Computed values

HSE06//r2SCAN+rVV10 predicts that the removal of one surface atom as GeF(g) on HF adsorbed on clean Ge(100)-p(2×2) with tilted dimers, 0.8 molecules nm⁻² (in-plane supercell area: 1.28 nm2) (remark: not checked against measurements; an upper bound) has a removal energy (at the easiest site found, with any ligands taken from the surface) of 4.45 eV.
optB88-vdW//rev-vdW-DF2 predicts that Ru(dmbd)(CO)3 adsorbed on Ru(0001) (dmbd: 2,3-dimethylbutadiene) (remark: the same calculation in rev-vdW-DF2 missed its lab check on binding energies; a ligand is bound by another atom than usual; some starts fell apart, so it may be short-lived) has a harmonic free energy of adsorption at 10 Pa (200 °C) of -2.10 eV, a harmonic free energy of adsorption at 10 Pa (300 °C) of -1.77 eV and a harmonic free energy of adsorption at 10 Pa (400 °C) of -1.44 eV.
DFT (r2SCAN) gives the 14 O atoms (those within 4 Å of the defect) at an O vacancy holding two H (charge 0; as two H on metals; the missing O was bonded to 3 In; nearest metals In at 2.0 Å, In at 2.3 Å, In at 2.8 Å, Zn at 3.5 Å and Zn at 3.6 Å) in amorphous In-Zn oxide (In:Zn = 1:5) (remark: not checked against measurements; a learned potential made the glass) a mean initial-state O 1s binding-energy shift (relative to the same atoms without the defect) of 0.02 eV.
r2SCAN+rVV10//rev-vdW-DF2 predicts that atomic Si adsorbed on Al-terminated Al3Ta(110) (remark: the same calculation in rev-vdW-DF2 missed its lab check) has a formation energy (against SiH4(g) and H2(g)) of 0.48 eV.
DLPNO-CCSD(T)/CBS//B3LYP-D4 plus ωB97M-V/SMD solvation gives HF-mediated Si–N bond cleavage in the SiF<sub>3</sub>-NH<sub>2</sub> cluster model of SiN_x in water (microsolvated by 3 extra waters, 1 mol/L etchant, associative route, not the most favorable path found) (remark: this method missed its lab check; a structure keeps a stray imaginary mode; ωB97M-V's Si-N barriers are far below those from measured etch rates) a Gibbs energy barrier at 25 °C (largest rise from the reactants or any minimum reached first) of 78.0 kJ/mol.
DFT (r2SCAN) predicts that interstitial O in amorphous In-Ga-Zn oxide (In:Ga:Zn = 1:3:6) (at a site where it rests at charge 0 as a peroxide ion, with O bonded to Zn at 1.96 Å, Zn at 1.98 Å, and O bonded to Zn at 2.01 Å, Zn at 2.07 Å) (remark: a learned potential made the glass; not checked against measurements, and a related check on crystals missed; a single hole may be bound too weakly; one site in one model) has a transition level below conduction band (-1/-2) of 0.88 eV and a transition level above valence band (-1/-2) of 0.67 eV.
HISS predicts that oxygen interstitial (O_i) in amorphous Ga-Zn oxide with Ga:Zn = 5:1 (at a site where it rests at charge 0 as a peroxide ion, with O bonded to Ga at 1.82 Å, and O bonded to Zn at 1.92 Å, Ga at 1.92 Å) (remark: a learned potential made the glass; not checked against measurements, and a related check on crystals missed; one site in one model) has a transition level below conduction band (0/-2) of 2.09 eV and a transition level above valence band (0/-2) of 2.35 eV.
RPBE-D3(0) on r2SCAN+rVV10 geometries gives one H2O molecule on free-standing pristine monolayer InSe (remark: r2SCAN+rVV10 missed its lab check on the few such cases measured) an adsorption energy (in its physisorption well, negative if bound) of -0.130 eV.
ωB97M-V/C-PCM//B3LYP-D4 predicts that Si–O bond cleavage in SiF<sub>3</sub>-OSiH<sub>3</sub> (SiO<sub>2</sub> cluster model) by OH⁻ and N(CH<sub>3</sub>)<sub>4</sub>⁺ in aqueous solution (3 additional explicit water molecules, 1 M preassociated etchant, associative pathway) (remark: this method missed its lab check) has a Gibbs energy barrier at 25 °C (largest rise from the reactants or any minimum reached first) of 71.3 kJ/mol and a log10 of the Eyring rate per bond in s⁻¹ (25 °C, 1 mol/L of preassociated etchant) of 0.3.
rev-vdW-DF2//r2SCAN+rVV10 gives the reaction HCl(g) → HCl(surface, split or whole) on rearranged OH-terminated amorphous Al<sub>2</sub>O<sub>3</sub> after adsorption of 3.6 HCl/nm² (in-plane supercell area: 1.11 nm2) (remark: not checked against measurements; a rebuilt layer, which a real surface needn't reach; one patch of a glass that a learned potential made) a mean reaction energy (from zero up to this coverage) of -1.07 eV and a mean reaction energy (from 1.8 per nm² up to this coverage) of -0.95 eV.
ωB97M-V//ωB97X-D3(BJ) gives the gas-phase dissociation Hf(EtCp)(NMe2)⁺ (rearranged) → Hf(NMe2)⁺ + EtCp (remark: not checked against measurements) a dissociation energy at 0 K of 4.86 eV.
hybrid DFT (HSE06) gives the F<sub>C</sub> defect in 3C-SiC (3C polytype, charge +2, spin 1/2, about C3v symmetry, nucleus: F with 1 Si at 1.82 Å, part of the defect, 2.35 Å from the atom with the most spin) (remark: probably depends on the cell's size; in a test radical the isotropic part was over 25% off the all-electron value) a principal ¹⁹F hyperfine value (smallest in size) of 1084 MHz, a principal ¹⁹F hyperfine value (middle in size) of 1084 MHz, a principal ¹⁹F hyperfine value (largest in size) of 1099 MHz and a core-polarization part of the isotropic ¹⁹F hyperfine coupling of 27.3 MHz.